First-principles data

DFT (r2SCAN) predicts that hexagonal CaAlGe [P6₃/mmc] has a net magnetization of 0.00 Bohr magnetons per atom.